Computed values

| Crystal | Space group | Case | Theory | Remark | Formation energy E_f [eV] |
|---|---|---|---|---|---|
| 4H-SiC | P63mc | neutral C interstitial, 72-atom cell, Si-rich | DFT-LDA | doubtful: it includes the strain energy of another functional's geometry | 7.00 |
| ordered Sn0.5Si0.5S2 | P-4m2 | neutral antisite silicon on the sulfur sublattice (next to 2 Si), 24-atom supercell, elemental reference states | r2SCAN+rVV10 | - | 3.10 |
| rutile tin(IV) oxide | - | neutral tin vacancy, 24-atom host supercell, O-rich regime | PBEsol+D3(BJ) | doubtful: it includes the strain energy of another functional's geometry | 7.14 |
| Pb2S2SeSn | P3m1 | neutral lead vacancy (next to 6 S), 24-atom supercell at +1% equibiaxial strain parallel to (0001), pure elements as reservoirs | PET-OMat-S (machine-learned potential) | - | 1.21 |
| Li3N | P6/mmm | neutral Li vacancy (6-fold site), 32-atom cell, Li-rich | PET-OMat-S (machine-learned potential) | - | 1.12 |
| Hf3ZrO8 | I-42m | neutral Hf vacancy (site 1 of 2), 24-atom cell, from the pure elements | SevenNet-0 (machine-learned potential) | - | 14.41 |
| MgZnHf2O6 | R3 | neutral Mg vacancy, 40-atom cell, from the pure elements | SevenNet-0 (machine-learned potential) | - | 7.14 |
| Ba2O9SrTi3 | Pm | neutral antisite titanium on the barium sublattice (site 2 of 2), 30-atom supercell, elemental reference states | DFT (PBEsol) | doubtful | 2.99 |
| Ga2InP2Sb | P3m1 | neutral antimony vacancy, 24-atom supercell, elemental reference states | WC | doubtful: it includes the strain energy of another functional's geometry | 0.29 |
| MgO4SiZn | Imma | neutral oxygen vacancy (next to 1 Mg, 1 Si and 2 Zn), 28-atom supercell, elemental reference states | DFT (PBEsol) | - | 5.18 |
| Ge5Si5Sn2 | P3m1 | neutral germanium vacancy (site 5 of 5), 36-atom supercell, elemental reference states | AM05 | doubtful: it includes the strain energy of another functional's geometry | 3.25 |
| ordered GaSe0.5S0.5 | P-3m1 | neutral lithium at an interstitial site, 48-atom supercell, elemental reference states | PBE+D3(BJ) | doubtful | -0.34 |
| ordered Ta0.5Nb0.5Te2 | P-6m2 | neutral tellurium vacancy (next to 3 Nb), 24-atom supercell, elemental reference states | PBE+D3(BJ) | - | 2.40 |
| NiSi | Pmmn | neutral Si vacancy, 32-atom cell, Ni-rich | DFT (PBEsol) | - | 0.39 |
| Mg2GeSiO6 | R3 | neutral Mg-on-Ge antisite, 40-atom cell, from the pure elements | MACE-MPA-0+D3(BJ) (machine-learned potential) | - | 1.47 |
| As2CoMnNa2 | P-4m2 | neutral cobalt vacancy, 24-atom supercell, elemental reference states | DFT (PBEsol) | doubtful | 0.89 |